{"formula": "triclinic CuSe₄S₂Br₂", "sg": "P1̄, No. 2", "xc": "r2SCAN+rVV10", "ΔE to next VB (same spin) [eV]": 0.01}
{"formula": "tetragonal GdHoCu₂O₂S₂", "sg": "P4mm, No. 99", "xc": "DFT-r2SCAN", "ΔE to next VB (same spin) [eV]": 0.00}
{"formula": "K2Fe(CO3)2", "sg": "C2/m", "xc": "r2SCAN+U", "ΔE to next VB (same spin) [eV]": 1.23}
{"formula": "cubic cesium lithium uranium chloride (Cs₂LiUCl₆)", "sg": "Fm3̄m, No. 225", "xc": "r2SCAN+U", "ΔE to next VB (same spin) [eV]": 0.00}
{"formula": "AmV(PO4)2", "sg": "C2/m", "xc": "r2SCAN+U", "ΔE to next VB (same spin) [eV]": 0.02}
{"formula": "orthorhombic K₂CuCl₃F", "sg": "Amm2, No. 38", "xc": "r2SCAN+rVV10", "ΔE to next VB (same spin) [eV]": 0.56}
{"formula": "monoclinic RaCo₂(PO₄)₂·H₂O", "sg": "C2, No. 5", "xc": "r2SCAN+U", "ΔE to next VB (same spin) [eV]": 0.01}
{"formula": "RbTl2WCl8", "sg": "P2/m", "xc": "r2SCAN+U+rVV10", "ΔE to next VB (same spin) [eV]": 0.11}